DFT results

crystal & system & method & remark & ΔG⦵ at 25 °C [kJ/mol] \\
\hline
aqueous conversion of [Pb(H3SiO4)(H2O)3]⁺ (distorted seesaw, singlet, ligand bound by 1 O, protonated at O ×3) to [Pb(H3SiO4)(H2O)4]⁺ (square pyramidal, singlet, ligand bound by 1 O, protonated at O ×3) & balanced by liquid water; ligand, in any protonation state: silicate & ωB97M-V/SMD//B3LYP-D4 with no outer waters & not checked against measurements & 9.2 \\